DFT results

1. the reaction Mo(NH3)I2* → Mo(NH3)I* + I* on Mo/N-terminated β-Mo2N(001): rev-vdW-DF2 (remark: the saddle has no imaginary mode on a rigid slab; the saddle is mainly another motion than the bond's breaking) breaking Mo-I bond distance at the TS 2.94 Å, Bader charge on the adsorbate in the transition state (net) -0.21 e, E_ZPE(TS) − E_ZPE(IS) -0.01 eV
2. V_Ga near the interface of Al2O3 on Ga-terminated GaAs(001), site 3.2 Å inside GaAs from interface 1, where the upper (001) face of GaAs, terminated by cations, meets Al2O3, with 4 As nearest neighbours: DFT-HSE06 (remark: one site in one model; a metastable level; includes a wider rearrangement of the stack; not converged with the cell's size; this method missed its lab check; includes rebonding) trap energy ET − Ev in GaAs band-edge reference, vertical transition 0 → -1 1.26 eV, E_relax after vertical transition (0 → -1) 0.34 eV, trap energy ET − Ev in GaAs band-edge reference, vertical transition -1 → 0 0.34 eV, E_relax after vertical transition (-1 → 0) 0.58 eV, configuration coordinate displacement ΔQ for the 0/-1 transition 17.7 amu^½ Å
3. atomic-P-covered Al/Cu-terminated η2-CuAl(001) surface (axes b < c < a), simulation cell of 1.23 nm² in the surface plane: r2SCAN+rVV10//rev-vdW-DF2 (remark: not checked against measurements) ΔEf per adsorbate at 0.8 nm^-2 vs. PH3(g) and H2(g), mean -1.37 eV, ΔEf per adsorbate at 2.4 nm^-2 vs. PH3(g) and H2(g), mean -1.25 eV, ΔEf per adsorbate at 4.1 nm^-2 vs. PH3(g) and H2(g), mean -1.17 eV, ΔEf per adsorbate at 4.9 nm^-2 vs. PH3(g) and H2(g), mean -1.16 eV
4. amorphous ternary oxide containing indium and zinc in a mole ratio of 1 to 1, O atom (of a hydroxyl; neighbours Zn at 1.99 Å (which has 4 O), Zn at 2.02 Å (5 O), Zn at 2.08 Å (4 O); H at 0.985 Å; 0.99 Å from the defect) at interstitial H (charge -1; as a hydroxyl; nearest metals In at 2.2 Å, Zn at 2.3 Å, Zn at 2.3 Å, Zn at 2.5 Å and Zn at 2.8 Å): DFT-r2SCAN (remark: such values missed their lab check; a learned potential made the glass; it may ionize in a larger cell; metals trap two of the electrons, and in HSE06 such forms are almost never as stable as charge +1) C_Q(¹⁷O) -5.20 MHz, quadrupolar asymmetry parameter ηQ 0.29
5. bare Ir(111) slab, surface Ir atom (bonded to 9 Ir, and to Cl of the adsorbate; level with the adsorbate-free surface's top heavy atom; one of 5 alike) beside the adsorbed product of the step MoCl5 → MoCl4* + Cl*, θ = 0.98 nm⁻²: r2SCAN ΔSCF on r2SCAN+rVV10 geometries (remark: its lab check passed, but had no case like this; the product may have lower forms) Ir 4f7/2 core-level binding energy relative to EF (calibrated against one experimental peak) 60.47 eV, binding energy offset of the iridium 4f7/2 photoemission peak from the substrate's own peak -0.34 eV, ΔBE_initial(Ir 4f7/2) vs. substrate peak -0.32 eV, final-state relaxation term in BE(Ir 4f7/2) − BE(substrate Ir 4f7/2) -0.02 eV
6. initially bare Al(110), then modified (added Cl: 1.1 per nm²), recoil ejection of AlCl from the surface, kick along the outward normal to the group fragment of 1 Al and 1 Cl as a whole, which has 7 Al-Al bonds to the surface and whose Al lies 2.15 Å below the highest atom, 0.90 nm² cell at 0 K: RPBE on r2SCAN geometries (remark: the same calculation in r2SCAN missed its lab check on differences between elements' cohesive energies) frozen-atom removal energy (to take neutral fragment of 1 Al and 1 Cl far away with every atom frozen) 1.80 eV
7. amorphous InGaZnO4 surface at a coverage of 6.9 OH per nm², C atom (in C6H15O3Ti; bonded to 3 H and C; one of 4 alike) of the adsorbed product of the step O-Ti(OiPr)3* + H2O → O-Ti(OH)(OiPr)2* + iPrOH (earlier: Ti(OiPr)4 binds at O-H and loses OiPr as iPrOH), θ = 0.86 nm⁻²: r2SCAN ΔSCF on r2SCAN+rVV10 geometries (remark: not checked against measurements; one small patch, and a learned potential made the glass; the surface is metastable, as it has a lower form; the product may have lower forms) core-level C 1s binding-energy shift (relative to C bonded to 3 H and C in gaseous Ti(OiPr)4) -0.35 eV, initial-state part of the C 1s shift (relative to C bonded to 3 H and C in gaseous Ti(OiPr)4) 0.38 eV, final-state (screening) part of the C 1s shift (relative to C bonded to 3 H and C in gaseous Ti(OiPr)4) -0.73 eV
8. oxygen interstitial close to the amorphous Al2O3/amorphous InGaZn4O7 interface, 4.3 Å into the amorphous InGaZn4O7 from interface 1, bonded to 1 Ga + 1 In + 2 Zn at charge 0, bonded to 2 Al + 1 In + 1 Zn at charge -2, Fermi level at the VBM of amorphous InGaZn4O7, against O2 molecules: HISS (remark: one site in one model; the defect moves or rebonds away from this site; not checked against measurements) E^f (q = 0) 0.95 eV
9. bare GaAs(110), C atom (bonded to O and 2 C, and to As of the surface) of intact adsorbed hexafluoroacetylacetone (enol), coverage 0.74 per nm²: r2SCAN on r2SCAN+rVV10 geometries ground-state Bader charge of C 0.37 e, final-state Bader charge of C, including the core-hole charge -0.54 e, adsorbate Bader electron gain in the core-hole state (overstates charge transfer) 0.56
10. reaction Ti(CH3CH(CH3)O)4* + H* → Ti(CH3CH(CH3)O)3* + CH3CH(CH3)OH* on Si/Ti-terminated C54-TiSi2(131) (axes a < b < c): rev-vdW-DF2 (remark: this method puts whole depositions too far uphill) reaction energy relative to isolated adsorbed species, without coadsorbate interactions -0.69 eV
11. aqueous-phase scission of the germanium–oxygen bond in Ge(OGeH3)(OH)2-OGeH3 (a molecular model for GeO2) by the OH⁻ ion, 3 additional explicit water molecules, 1 M etchant, associative mechanism: PBE0-D3(BJ)/SMD//B3LYP-D4 (remark: this method missed its lab check; the change with temperature is unreliable) log₁₀(k_TST/s⁻¹) per bond (80 °C, [etchant] = 1 M) 6.3
12. the second intermediate in the aqueous cleavage of the Si-O bond of SiF3-OSiH3 (a cluster model of SiO2) by acetic acid, 3 further explicit waters, etchant at 1 mol/L, associative path; at this point: adduct: ωB97M-V/SMD//B3LYP-D4 Si–O(leaving group) Wiberg bond index 0.54, intrinsic atomic orbital partial charge on the central silicon atom 1.95 e, IAO-derived partial atomic charge on the O being displaced -0.99 e
13. isolated Cu atom on Rh(111) precovered with 1/4 monolayer of O: RPBE (remark: not checked against measurements; the added element's arrangement is assumed) minimum activation energy for surface diffusion by hopping 0.414 eV
14. gas-phase oxidative addition Ru(C2H5)Cp(CO) + HF → RuH(C2H5)CpF(CO): transition-state theory with Eckart tunneling on PBE0-D3(BJ)//ωB97X-D3(BJ) (remark: the same calculation in ωB97M-V missed its lab check on rates; part of the path wasn't followed, so the barrier may be higher; may be far slower at low pressure) log10 of the bimolecular rate constant in cm³/(molecule·s) at 100 °C (high-pressure limit) -25.0, log10 of the bimolecular rate constant in cm³/(molecule·s) at 200 °C (high-pressure limit) -22.5, log10 of the bimolecular rate constant in cm³/(molecule·s) at 300 °C (high-pressure limit) -20.8, log10 of the bimolecular rate constant in cm³/(molecule·s) at 400 °C (high-pressure limit) -19.6
15. homogeneous gas reaction HfCl4 + SiHCl → Hf(SiHCl2)Cl3 (bond insertion): r2SCAN-D4//ωB97X-D3(BJ) (remark: the same calculation in ωB97M-V missed its lab check on transition metals' reaction enthalpies; the bond is only partly broken in the product) ΔH of reaction at 298 K -101.0 kJ mol⁻¹
16. Si-doped tetragonal Hf0.75Zr0.25O2 (P42/nmc) with 3.12% of the cation sites substituted, fully relaxed, single Hf23Zr8SiO64 SQS: DFT-r2SCAN (remark: the same calculation in r2SCAN+rVV10 missed its lab check; the tetragonal cell is distorted, and is tetragonal only on average; functionals disagree widely) orientationally averaged static dielectric constant, clamped cell 30.0, ε_min^S (static, smallest principal value) 18.4, intermediate principal value of the clamped static dielectric tensor 33.5, highest principal component of the static clamped-strain permittivity 38.0
17. nickel (Ni) (space group No. 225), freestanding nanowire (growth direction [110], diameter 0.99 nm), 18 atoms/cell: DFT-PBEsol (remark: this method missed its lab check on elements' work functions) work function 4.86 eV
18. am-Ga2O3, O atom (neighbours Ga at 1.90 Å (which has 3 O), Ga at 1.99 Å (6 O), Ga at 2.01 Å (4 O), Ga at 2.24 Å (5 O); 2.77 Å from the defect) at an O vacancy holding one H (charge 0; as H on metal; the missing O was bonded to 3 Ga; nearest metals Ga at 2.0 Å, Ga at 2.1 Å, Ga at 2.1 Å, Ga at 3.0 Å and Ga at 3.2 Å): HSE06 on r2SCAN geometries (remark: a learned potential made the glass; this form is never the stable one in HSE06) site-projected s spin magnetisation (PAW sphere) 0.007 electrons, spin-up minus spin-down p occupancy of the atom's PAW sphere 0.057 electrons
19. ferroelectric orthorhombic hafnia, substitutional La on the Hf site, charge +1, spin 1, about C1 symmetry, nucleus: Hf with 7 O at 2.02 to 2.23 Å, 2.19 Å from the atom with the most spin: DD-PBE0 on HSE06 geometries (remark: a lower, rearranged state exists; the defect's images may have set the spin's place; the electron may be partly the host's own; the isotropic part lacks core polarization) ¹⁷⁷Hf isotropic hyperfine parameter a_iso -11.1 MHz, ¹⁷⁷Hf dipolar HFC A_dip (A∥ = A_iso + 2A_dip) -0.37 MHz
20. non-crystalline In–Ga–Zn oxide with [In]:[Ga]:[Zn] = 2:1:1, In atom (neighbours O at 2.08, 2.11, 2.12, 2.13 and 2.17 Å; nearest metal Zn at 2.96 Å; 2.32 Å from the defect) at an O vacancy (charge +2; the missing O was bonded to 2 In and 1 Ga; nearest metals In at 2.0 Å, In at 2.3 Å, Ga at 2.5 Å, In at 3.1 Å and In at 3.4 Å): DFT-r2SCAN (remark: such values missed their lab check, which had only other elements; a learned potential made the glass; includes a lasting rearrangement of the glass) ¹¹⁵In quadrupolar coupling constant C_Q 257 MHz, quadrupolar asymmetry parameter ηQ 0.63
21. O vacancy near an interface of the Al-doped HfO2/SiO2 bilayer on Si(001), 0.8 Å into the amorphous SiO2 from interface 2, the first interface of SiO2 with HfO2, total charge 0, reaction: Si-Si + H2O → Si-OH + H-Si: HISS + transition-state theory with a kT/h prefactor (remark: one path at one site in one model; an end point may not be fully relaxed; may include a change elsewhere in the stack; not checked against measurements) base-10 logarithm of the zero-point-corrected forward rate in s⁻¹ at 125 °C -8.0, base-10 logarithm of the zero-point-corrected forward rate in s⁻¹ at 400 °C 0.8, log10 k_−1 (k_−1 in s⁻¹, reverse step, ZPE-corrected) at 125 °C -26.6, log10 k_−1 (k_−1 in s⁻¹, reverse step, ZPE-corrected) at 400 °C -10.2
22. hexagonal wurtzite ZnO(0001) hydroxylated to 5.6 bridging OH per nm², etch step *Zn + *OH + HF(g) + NH3(g) → *Zn-F + H2O(g) + NH3(g) (HF turning OH into H2O, with NH3 as the proton's relay), periodic slab with a lateral area of 1.08 nm²: rev-vdW-DF2//r2SCAN+rVV10 (remark: not checked against measurements; the polar slab has an unscreened field) ΔE_ads of the co-adsorbed reactant pair (negative if favorable) -1.06 eV, reaction energy from separated reactants to separated products -0.23 eV, energy of reaction for the most favourable site examined, with reactants and products at infinite separation -0.47 eV, energy change on forming the adsorbed products from the separated reactants -2.06 eV
23. N2H4 on clean Cu(100), molecularly adsorbed at 0.99 per nm²: vdW-DF2 d_min(N_ads-Cu_surf) 2.25 Å
24. amorphous In-Ga-Zn oxide (In:Ga:Zn = 3:2:1), Ga atom (bonded to 4 O; 3.84 Å from the defect) at an O vacancy (charge +2; the missing O was bonded to 1 In, 1 Ga and 2 Zn; nearest metals In at 2.2 Å, Zn at 2.3 Å, Ga at 2.5 Å, Zn at 2.6 Å and In at 3.6 Å): DFT-r2SCAN (remark: such values missed their lab check; a learned potential made the glass; includes a lasting rearrangement of the glass) nuclear quadrupole coupling constant C_Q of ⁷¹Ga 16.5 MHz, quadrupolar asymmetry parameter ηQ 0.42